Calculated properties

At the rev-vdW-DF2 level, tetragonal Pd5SnSe2 [I4/mmm, tetragonal] shows an electronic DOS in a window of about ±0.2 eV centered on the Fermi energy of 0.415 states/eV per atom. At the optPBE-vdW level, rhombohedral SrAgBi [R-3m, rhombohedral] shows an electronic DOS in a window of about ±0.2 eV centered on the Fermi energy of 0.197 states/eV per atom. According to rVV10, a freestanding sheet of monoclinic ordered AgBr0.5Cl1.5 [Pm, monoclinic] (5 layers) has an electronic DOS in a window of about ±0.2 eV centered on the Fermi energy of 0.783 states/eV per atom. At the LDA level, the (110) surface of AuSb [Fm-3m] (4.0 Å film) shows an electronic DOS in a window of about ±0.2 eV centered on the Fermi energy of 0.828 states/eV per atom. At the LDA level, rhombohedral Sc3O(10-10) surface [R-3c, rhombohedral] (6.4 Å film) shows an electronic DOS in a window of about ±0.2 eV centered on the Fermi energy of 1.226 states/eV per atom. At the optB86b-vdW+SOC level, cubic Cr2Pt6B [Fm-3m, cubic] (remark: doubtful) shows an electronic DOS in a window of about ±0.2 eV centered on the Fermi energy of 0.718 states/eV per atom. At the r²SCAN level, B11 TiAu(100) surface [P4/nmm, tetragonal] (9.9 Å film) shows an electronic DOS in a window of about ±0.2 eV centered on the Fermi energy of 0.806 states/eV per atom. At the r²SCAN level, the (0001) surface of PtAg [R-3m] (9.4 Å film) shows an electronic DOS in a window of about ±0.2 eV centered on the Fermi energy of 0.671 states/eV per atom. According to HSEsol, cubic CaAg2In(110) surface [Fm-3m, cubic] (9.8 Å film) has an electronic DOS in a window of about ±0.2 eV centered on the Fermi energy of 0.431 states/eV per atom. According to SOGGA, tetragonal MnFe3Ni [I4mm, tetragonal] has an electronic DOS in a window of about ±0.2 eV centered on the Fermi energy of 1.580 states/eV per atom, a spin polarisation in the vicinity of the Fermi level of -24.77 % and a highest spin magnetic moment among all atomic sites of 2.532 Bohr magnetons. According to r²SCAN, MnP-type IrSi [Pnma, orthorhombic] has an electronic DOS in a window of about ±0.2 eV centered on the Fermi energy of 0.410 states/eV per atom. According to r²SCAN, orthorhombic V3Mo(010) surface [Cmcm, orthorhombic] (12.6 Å film) has an electronic DOS in a window of about ±0.2 eV centered on the Fermi energy of 1.351 states/eV per atom. At the PBEsol level, monoclinic Mg3La4Co2(110) surface [P2/m, monoclinic] (13.2 Å film) shows an electronic DOS in a window of about ±0.2 eV centered on the Fermi energy of 0.907 states/eV per atom. At the optB86b-vdW level, tetragonal Y5Ru4Ni(110) surface [P4/mmm, tetragonal] (9.5 Å film) (remark: doubtful) shows an electronic DOS in a window of about ±0.2 eV centered on the Fermi energy of 0.973 states/eV per atom. According to r²SCAN, a slab cut parallel to the (0001) plane of Mn3Co (about 8 Å thick, with Ir for the outermost Co) has an electronic DOS in a window of about ±0.2 eV centered on the Fermi energy of 0.965 states/eV per atom. At the WC level, Ru4Rh [P-3m1] shows an electronic DOS in a window of about ±0.2 eV centered on the Fermi energy of 0.894 states/eV per atom. At the PBEsol level, cubic W4AlSe8(001) surface [F-43m, cubic] (5.1 Å film) shows an electronic DOS in a window of about ±0.2 eV centered on the Fermi energy of 0.390 states/eV per atom. At the HSEsol level, orthorhombic NbW4Mo [Amm2, orthorhombic] shows an electronic DOS in a window of about ±0.2 eV centered on the Fermi energy of 0.335 states/eV per atom. At the PBEsol level, trigonal BaIrGeO6 [P312, trigonal] (remark: not the ground state) shows an electronic DOS in a window of about ±0.2 eV centered on the Fermi energy of 0.638 states/eV per atom, a spin polarisation in the vicinity of the Fermi level of 34.53 % and a highest spin magnetic moment among all atomic sites of 0.715 Bohr magnetons. According to r2SCAN+rVV10, hexagonal TaFeB4(11-20) surface [P6/mmm, hexagonal] (4.6 Å film) (remark: doubtful: the cells may be in different spin or electronic states, so their differences needn't come from the stated change) has an electronic DOS in a window of about ±0.2 eV centered on the Fermi energy of 0.271 states/eV per atom. At the HSE06 level, the (10-10) surface of Zr3MnAl3Si2 [P-62m] (22.7 Å film) shows an electronic DOS in a window of about ±0.2 eV centered on the Fermi energy of 0.320 states/eV per atom. According to HSE06, trigonal SrAu2AgAl2(10-10) surface [P-3m1, trigonal] (11.5 Å film) has an electronic DOS in a window of about ±0.2 eV centered on the Fermi energy of 0.328 states/eV per atom. At the HSE06 level, the (100) surface of PdAu [Pmma] (4.7 Å film) shows an electronic DOS in a window of about ±0.2 eV centered on the Fermi energy of 0.487 states/eV per atom. At the HSE12 level, hexagonal YAuSi(10-10) surface [P-62m, hexagonal] (18.0 Å film) shows an electronic DOS in a window of about ±0.2 eV centered on the Fermi energy of 0.136 states/eV per atom. At the HSE06 level, orthorhombic PdNi2B(001) surface [Cmcm, orthorhombic] (6.6 Å film) shows an electronic DOS in a window of about ±0.2 eV centered on the Fermi energy of 0.399 states/eV per atom. According to HISS+SOC, rhombohedral TaVMoC2(11-20) surface [R3m, rhombohedral] (6.0 Å film) has an electronic DOS in a window of about ±0.2 eV centered on the Fermi energy of 0.298 states/eV per atom. According to PBEsol, orthorhombic WAg(010) surface [Cmme, orthorhombic] (8.9 Å film) has an electronic DOS in a window of about ±0.2 eV centered on the Fermi energy of 0.537 states/eV per atom. At the PBEsol level, a slab cut parallel to the (110) plane of WCu4Al3 (about 8 Å thick, with Ta for the outermost Al) shows an electronic DOS in a window of about ±0.2 eV centered on the Fermi energy of 0.673 states/eV per atom. According to HSE06, tetragonal YFe4Ge2(100) surface [P42/mnm, tetragonal] (7.1 Å film) has an electronic DOS in a window of about ±0.2 eV centered on the Fermi energy of 0.450 states/eV per atom, a spin polarisation in the vicinity of the Fermi level of 4.89 % and a highest spin magnetic moment among all atomic sites of 3.026 Bohr magnetons. At the SCAN+rVV10 level, orthorhombic SrIrIn2(001) surface [Cmcm, orthorhombic] (16.1 Å film) shows an electronic DOS in a window of about ±0.2 eV centered on the Fermi energy of 0.493 states/eV per atom. At the r2SCAN+rVV10 level, monoclinic RuO2 [C2/m, monoclinic] shows an electronic DOS in a window of about ±0.2 eV centered on the Fermi energy of 0.508 states/eV per atom. According to HSE06, tetragonal WPt5Cu4(101) surface [P4/mmm, tetragonal] (10.9 Å film) has an electronic DOS in a window of about ±0.2 eV centered on the Fermi energy of 0.434 states/eV per atom.